DFT results

Task: estimate the DFT (PBEsol) result for the (100) surface plane of MoPt2-type VNi2 (d_slab = 6.2 Å).
Answer: surface energy 2.99 J/m²

Q: What does WC give for the (11-20) surface of 2H-CuAlO2 (P63/mmc) (5.7 Å film) (remark: doubtful: it includes the strain energy of another functional's geometry)?
A: The surface energy is 1.66 J/m².

Q: What does DFT (PBEsol) give for the (11-20) surface plane of wurtzite indium mononitride (P63mc) (d_slab = 7.1 Å)?
A: The mean distance to the nearest neighbour is 2.094 Å, the distance between the film's outermost nuclei is 5.386 Å and the shortest distance between two atoms is 2.058 Å.

Task: estimate the PBEsol+D3(BJ) result for the (110) surface of cubic BaCl2 (Fm-3m) (10.3 Å film).
Answer: ionization potential 6.01 eV

Q: What does PET-OMat-S (machine-learned potential) give for Sb substituting for Sn (site 2 of 2) in NaBiSn2O6 (R3) (1 in 6)?
A: The substitution energy is 1.17 eV.

Task: estimate the DFT (PBE) result for a (010) film of WGeSi (about 8 Å thick ({001} on the underlying tetragonal axes), with Ta for the outermost Ge).
Answer: density of states within about 0.2 eV of the Fermi level 0.434 states/eV per atom

Task: estimate the PBE+D3(BJ) result for P_Se (site 4 of 4) in NbWSe4 (P-3m1) (on 1 of 24 sublattice sites).
Answer: density of states within about 0.4 eV of the Fermi level 0.397 states/eV per atom

Task: estimate the PET-OMat-S (machine-learned potential) result for CrFeB8 (P2/m).
Answer: volume 7.2 Å³ per atom

Q: What does DFT (PBE) give for quicksilver (Hg) (P6/mmm)?
A: The density of states within about 0.4 eV of the Fermi level is 0.170 states/eV per atom.

Task: estimate the RPBE result for a freestanding sheet of litharge (plumbous oxide) (2-layer-thick film).
Answer: ionization potential 3.95 eV

Q: What does rev-vdW-DF2 give for the (100) surface plane of In2GaAs3 (I-4m2) (d_slab = 4.2 Å)?
A: The electron affinity is 4.02 eV.

Task: estimate the r2SCAN meta-GGA result for Ba2AgSb (Fm-3m) (remark: doubtful: it includes the strain energy of another functional's geometry).
Answer: formation energy -0.86 eV per atom

Task: estimate the DFT (PBE) result for the (11-20) surface of Cd2SeTe (P3m1) (4.5 Å film).
Answer: surface energy 0.15 J/m²

Q: What does r2SCAN meta-GGA give for PdCdHgAl (Pm)?
A: The density of states within about 0.4 eV of the Fermi level is 0.309 states/eV per atom.

Q: What does DFT-LDA give for the (11-20) surface plane of NiAgIn3 (P3m1) (d_slab = 7.0 Å) (remark: doubtful: it includes the strain energy of another functional's geometry)?
A: The surface energy is 0.94 J/m².

Task: estimate the DFT (PBE) result for strontium titanium trioxide (SrTiO3) (R3m).
Answer: lattice constant a 5.582 Å, lattice constant c 6.858 Å, density 4.939 g/cm³, mean distance to the nearest neighbour 2.063 Å and mean distance from Sr to its 12 nearest neighbours 2.796 Å
Measurements on SrTiO3 (Pm-3m) find a density of 5.12 g/cm³ (293 K).